DFT results

hydroxylated m-HfO2(-111) with 2.3 terminal and 2.3 bridging OH groups per nm², band of the Hf-Cl stretch of Cl bonded to Hf (mixed with the skeletal bend at Hf bonded to three Cl and three O; skeletal bend at Hf bonded to Cl and six O; one mode per cell) at the reacting site before the step O-H* + O-HfCl3* → (O)2HfCl2* + HCl (earlier: HfCl4 binds at O-H and loses Cl as HCl), simulation cell of 1.3 nm² | GGA-PBEsol (remark: such values missed their lab check in r2SCAN+rVV10; less sure, as it couples to atoms that were held) | wave number (harmonic): 350 1/cm
clean β-Si3N4(0001) surface, band of the C-H stretch of CH2 bonded to C and N (the 3rd highest in wavenumber of 3 such; one mode per cell) at the reacting site after the step Hf(NEtMe)4 → Hf(NEtMe)3* + NEtMe*, simulation cell of 1.5 nm² | GGA-PBEsol (remark: such values missed their lab check in r2SCAN+rVV10; the product may have lower forms) | wave number (harmonic): 2762 1/cm